DFT results

An N atom (bonded to 2 C and Hf, and to Hf of the surface) of intact adsorbed HfCp(NMe2)3 on hydroxylated monoclinic HfO2(001), with 7.6 bridging OH per nm² (coverage 0.95 per nm²) was studied in r2SCAN ΔSCF on r2SCAN+rVV10 geometries (remark: not checked against measurements; partly dissociated, with a bond stretched by over 18%; at best metastable, as a reacted form is lower), where its core-level N 1s binding-energy shift (relative to N bonded to 2 C and Hf in gaseous HfCp(NMe2)3, a mean over 3 such atoms) equals -0.31 eV, its initial-state part of the N 1s shift (relative to N bonded to 2 C and Hf in gaseous HfCp(NMe2)3, a mean over 3 such atoms) equals 0.78 eV and its final-state (screening) part of the N 1s shift (relative to N bonded to 2 C and Hf in gaseous HfCp(NMe2)3, a mean over 3 such atoms) equals -1.09 eV.